Calculated properties

## clean (110) facet of Mo, reaction MoO2Cl2 → MoOCl2* + O* at a full inhibitor layer of (dimethylamino)dimethyl(octyl)silane (bound by SiMe2(nOct)(NMe2) → SiC12H28N* + ½ H2; 2.6 per nm²), 1.54 nm² cell, gas at 10 Pa
transition-state theory on rev-vdW-DF2//r²SCAN+rVV10 results
remark: not checked against measurements; from a constrained structure, not a true saddle; the top may be a constrained point on the way into the layer; with estimated vibrations
log10 of the probability of reaction per gas-surface collision at 400 °C: -3.5

## TiN(111) capped by 1 ML O in the next-layer N positions, with one in three O bearing H, reaction O-H* + Zr(NMe2)4 → O-Zr(NMe2)3* + HNMe2 (with further changes of bonds; Zr(NMe2)4 = tetrakis(dimethylamido)zirconium), 0.93 nm² cell, gas at 10 Pa
transition-state theory on rev-vdW-DF2//r²SCAN+rVV10 results
remark: this method missed its lab check on sticking probabilities; a lower, reacted state exists; an upper limit; no saddle was found
log10 of the probability of reaction per gas-surface collision at 250 °C: 0.0

## amorphous Al2O3 with 7.2 OH per nm², reaction O-H* + Si(nPr)Cl3 → O-Si(nPr)Cl2* + HCl (Si(nPr)Cl3 = trichloro(propyl)silane), 1.11 nm² cell, gas at 10 Pa
transition-state theory on optB88-vdW//r²SCAN+rVV10 results
remark: r2SCAN+rVV10 missed its lab check on sticking probabilities; a lower path may exist; an adduct forms first, over the path's highest saddle; one patch of a glass that a learned potential made; other bonds change too; the slab has a lower form
log10 of the probability of reaction per gas-surface collision at 250 °C: -0.8

## amorphous HfO2 film surface with an areal OH density of 6.7/nm², reaction [C6H5O3P]H* + Hf(NMe2)4 → [C6H5O3P]Hf(NMe2)3* + HNMe2 (Hf(NMe2)4 = tetrakis(dimethylamido)hafnium) at a full inhibitor layer of phenylphosphonic acid (bound by PhPO3H2 + OH* → PC6H5O3* + H* + H2O; 3.3 per nm²), less one molecule per cell,, 1.19 nm² cell, gas at 10 Pa
transition-state theory on HSE06-D3(BJ)//r²SCAN+rVV10 results
remark: not checked against measurements; an upper limit; one patch of a glass that a learned potential made; the reference layer relaxed to a lower form; with estimated vibrations
log10 of the probability of reaction per gas-surface collision at 250 °C: 0.0

## clean (111) facet of Cu, reaction RuO4 → RuO3* + O* at a full inhibitor layer of butanethiol (bound by BuSH → C4H9S* + ½ H2; 6.1 per nm²), 1.48 nm² cell, gas at 10 Pa
transition-state theory on rev-vdW-DF2//r²SCAN+rVV10 results
remark: not checked against measurements; from a constrained structure, not a true saddle; the inhibitors move aside, over an unknown barrier; the top may be a constrained point on the way into the layer; the top of the way in, as none of the reaction's own was located; with estimated vibrations
log10 of the probability of reaction per gas-surface collision at 250 °C: -11.5

## methylated amorphous SiO2 as a model for SiOCH, with 2.8 Si–CH3 nm⁻² and 1.4 OH nm⁻², reaction O-H* + Ru(acac)3 → O-Ru(acac)2* + Hacac (Ru(acac)3 = tris(acetylacetonato)ruthenium) at a full inhibitor layer of (dimethylamino)trimethylsilane (bound by SiMe3(NMe2) + H* → SiC3H9* + C2H7N; 0.7 per nm²), 1.45 nm² cell, gas at 10 Pa
transition-state theory on r²SCAN+rVV10 results
remark: not checked against measurements; an unconfirmed saddle; one patch of a glass that a learned potential made; the slab may have a lower form; with estimated vibrations
log10 of the probability of reaction per gas-surface collision at 250 °C: -15.9

## clean (0001) facet of Ru, reaction [C4H9S]* + AlEt3 → Et* + [C4H9S]AlEt2 (AlEt3 = triethylaluminium) at a full inhibitor layer of butanethiol (bound by BuSH → C4H9S* + ½ H2; 5.7 per nm²), less one molecule per cell,, 1.57 nm² cell, gas at 10 Pa
transition-state theory on rev-vdW-DF2//r²SCAN+rVV10 results
remark: not checked against measurements; no saddle was found; the products lie above the transition state; with estimated vibrations
log10 of the probability of reaction per gas-surface collision at 250 °C: -13.5

## amorphous MoO3 with 4.1 OH per nm² (a model of molybdenum's native oxide), carrying the product of Ru(dmbd)(CO)3 → Ru(dmbd)(CO)2* + CO, reaction Ru(dmbd)(CO)2* + H2 → Ru(dmbd)(CO)2(H2) (which leaves the surface), 1.46 nm² cell, gas at 10 Pa
transition-state theory on r²SCAN+rVV10 results
remark: not checked against measurements; a lower path may exist; a spin crossing wasn't calculated; no saddle was found; one patch of a glass that a learned potential made; the precursor's own reaction is doubtful
log10 of the probability of reaction per gas-surface collision at 250 °C: -9.8

## Si(100)(2×1) saturated with one NH2/H pair per dimer (all NH2 on one side of the row), reaction N-H* + MoOCl4 → N-MoOCl3* + HCl, 1.18 nm² cell, gas at 10 Pa
transition-state theory on rev-vdW-DF2//r²SCAN+rVV10 results
remark: this method missed its lab check on sticking probabilities; the path was followed in a higher electronic state
log10 of the probability of reaction per gas-surface collision at 250 °C: -0.1

## bare W(110), reaction [C4H9S]* + TaCl5 → Cl* + [C4H9S]TaCl4 at a full inhibitor layer of butanethiol (bound by BuSH → C4H9S* + ½ H2; 6.1 per nm²), less one molecule per cell,, 1.48 nm² cell, gas at 10 Pa
transition-state theory on optB88-vdW//r²SCAN+rVV10 results
remark: not checked against measurements; from a constrained structure, not a true saddle; other bonds change too; the reference layer relaxed to a lower form; the top may be a constrained point on the way into the layer; with estimated vibrations
log10 of the probability of reaction per gas-surface collision at 400 °C: -7.3